Simulation summary

NbPd3(001) [I4/mmm]/SrS2(001) [I4/mcm] interface
functional: r2SCAN+rVV10
remark: this method failed a lab check: work of separation
interfacial work of separation: 3.10 J/m2

YNiBi(110) [F-43m]/MoTe2(0001) [P63/mmc] interface
functional: r2SCAN+rVV10
interfacial work of separation: 0.705 J/m2
minimum distance across the interface d_min: 2.54 Å
interface dipole: -0.505 eV

LaYO3(100) [Pnma]/Dy2O3(110) [Ia-3] interface
functional: r2SCAN+rVV10
interfacial work of separation: 1.46 J/m2
minimum distance across the interface d_min: 2.13 Å
interface dipole: 0.655 eV

Nb2B3(010) [Cmcm]/Cu(111) [Fm-3m] interface, lattice match 3
functional: r2SCAN+rVV10
interfacial work of separation: 3.65 J/m2
minimum distance across the interface d_min: 2.49 Å
ΔΦ (Nb2B3 relative to Cu): -0.676 eV